According to LDA, the ScNiP (100) surface in Pnma, #62 (6.3 Å film) has an average DOS within approximately ±0.2 eV of the Fermi level of 0.776 states/eV per atom.